Calculations on Co3Pd (P4/mmm) with DFT-r2SCAN yield a density of electronic states g(E) within roughly 0.4 eV on either side of the Fermi level of 0.791 states/eV per atom, a spin polarization near E_F of -64.46 % and a largest local spin magnetic moment μ_spin of 2.082 Bohr magnetons.

Calculations on trigonal ZrNi₃Zn₂ intermetallic (P-3m1) with r2SCAN+rVV10 yield a density of electronic states g(E) within roughly 0.4 eV on either side of the Fermi level of 0.612 states/eV per atom.